α-BeCl2 (Ibam), neutral Be vacancy, 30-atom cell
functional: HSE06@PBE
theoretical widest DOS gap near the Fermi level EF: 5.887 eV
theoretical gap between the highest occupied and lowest unoccupied levels: 1.976 eV
cell spin magnetic moment: 2 μB
largest on-site spin moment: 0.226 μB

Bi₄Sb₂Te₉ (No. 12)
functional: PET-OMAD-S+D3(BJ) (machine-learned potential)
cell volume per atom: 30.9 Å³/atom

ordered Sb₂Se₁.₅Te₁.₅(010) (No. 12), 6.2 Å film
functional: PBEsol
avg. NN distance rNN: 2.748 Å
separation of the film's two opposite outermost atomic planes: 4.443 Å
min. internuclear distance: 2.587 Å

CdBiS₂Br(010) (No. 12), 4.0 Å film
functional: LDA
theoretical lowest direct band-gap energy E_dir: 2.188 eV

TiReSi(101̄0) (No. 189), 19.7 Å film
functional: r2SCAN
DOS within ~0.2 eV of EF: 0.444 states/eV per atom

beta-NaFeO2-type ZnGeN₂(100), 10.9 Å film
functional: LDA
E_vac − E_CBM: 4.49 eV

Ta₂NbV₃N₆ (No. 157)
functional: PBEsol
DOS within ~0.4 eV of EF: 0.532 states/eV per atom
mixing energy relative to NbVN₂ and TaVN₂ in the P3m1 structure: -0.447 meV/atom

K₄NiPdAs₄ (No. 12)
functional: PBEsol
cell volume per atom: 26.6 Å³/atom

PtNiCu₂(010) (No. 8), 5.3 Å film
functional: PBEsol
DOS within ~0.2 eV of EF: 1.053 states/eV per atom
largest on-site spin moment: 0.660 μB

In₂Ga₃AlAs₆ (No. 6), Cd substituting for Ga (Cd_Ga) (site 1 of 3), 1 in 6
functional: PET-OMat-S (machine-learned potential)
substitution energy E_sub: 0.87 eV

ordered W₀.₅Mo₀.₅OS (No. 187), under -1% of biaxial strain in the (0001) plane (on the ordered crystal's own axes)
functional: PBE+D3(BJ)
cell parameter a: 2.939 Å
c: 11.30 Å

BiSb5Te9 (Cm)
functional: vdW-DF-cx
remark: doubtful: it includes the strain energy of another functional's geometry
ΔHf: -0.14 eV per atom

PdAuSn₈(010) (No. 21), 5.9 Å film
functional: r2SCAN
remark: doubtful: it includes the strain energy of another functional's geometry
surface formation energy: 0.28 J/m²

ordered GeS₀.₅Se₀.₅ (No. 11), two-dimensional crystal, 2 layers
functional: rev-vdW-DF2
E_vac − E_CBM: 3.67 eV

HfZrTiN₃(010) (No. 44), 8.9 Å film
functional: PBEsol
surface formation energy: 1.61 J/m²

NbMo5 (Cmmm), (010) surface, 6.7 Å film
functional: PET-OMAD-S (machine-learned potential)
surface formation energy: 3.10 J/m²